Computed values

According to r2SCAN+rVV10, scandium-doped wurtzite AlN (8.33% of cation sites) ((0001) film, +3% epitaxial strain, one Al44Sc4N48 SQS supercell) (remark: this method missed its lab check) has an ε∞ (E ⊥ c) of 4.48 and an out-of-plane optical dielectric constant (parallel to c) of 4.66.

At the rev-vdW-DF2 level, Ag in place of one Si atom 4.2 Å below the Ru/Si-terminated CsCl-type RuSi(110) surface (remark: this method missed its lab check on pure metals) shows an E_sub (Ag replacing Si, solid Ag and Si as references) of 2.85 eV.

At the DD-r2SCAN level, Sb on Al's site in α-Al2O3 [R-3c] (in its lowest form at each charge) (remark: not checked against measurements) shows a (0/+2) transition level above the valence band of 5.55 eV, a d(E_T − E_V)/dp, +2/0 level of 15 meV/GPa and a pressure dependence of the (+2/0) level depth below E_C, d(E_C − E_T)/dP of 35 meV/GPa.

According to scalar-relativistic CCSD(T), a neutral Ar atom interacting with a neutral Ti atom in vacuum (head-on impact, CM-frame energies, lowest electronic state obtained) (remark: not checked against measurements) has an internuclear separation at closest approach for E = 1000 eV of 0.4741 Å and an internuclear separation at closest approach for E = 3000 eV of 0.3104 Å.

According to ωB97M-V//ωB97X-D3(BJ), the gas-phase dissociation Ta(NEtMe)3⁻ → Ta(NEtMe)2 + NEtMe⁻ (remark: not checked against measurements; the ion is at best metastable) has an E_diss at 0 K of 2.93 eV.

According to HSE06 hybrid DFT, MnP-type PtGe [Pnma] (r2SCAN structure, axes b < a < c) has a specific Sharvin conductance, (111) plane of 0.433 ×10¹⁵ S/m².

At the transition-state theory on ωB97M-V//r2SCAN+rVV10 level, the reaction O-H* + HfCp(NMe2)3 → O-Hf(C5H5)(NMe2)2* + HNMe2 (HfCp(NMe2)3 = (cyclopentadienyl)tris(dimethylamido)hafnium) at a full inhibitor layer of 3-hexyne (bound by hexyne + H* → C6H11*; 2.5 per nm²), less one molecule per cell, on amorphous HfO2 surface bearing 6.7 OH groups per nm² (in-plane cell area 1.19 nm², pressure of the gas 10 Pa) (remark: not checked against measurements; one patch of a glass that a learned potential made; with estimated vibrations) shows an Arrhenius activation energy of the reaction from the adsorbed state at 250 °C of 0.69 eV, a log10(k/s⁻¹) from the adsorbed state at 250 °C of 4.8 and a base-10 logarithm of the reactive sticking coefficient, 250 °C of -3.6.

According to PBEsol on rescaled r2SCAN geometries, a freestanding NW (wire axis ∥ [10-10], D = 0.63 nm) of MoP [#187] (periodic Mo6P6 cell of 12 atoms, current parallel to the wire, at 300 K) (remark: not checked against measurements; partly reconstructed from the ideal cut) has a ballistic Landauer conductance of 1.99 G₀, a ballistic conductance normalised to cross-sectional area of 0.506 ×10¹⁵ S/m², a ballistic conductance per unit area normalised by its bulk value of 0.817 and a conductivity normalised by its bulk value at the same constant τ of 0.490.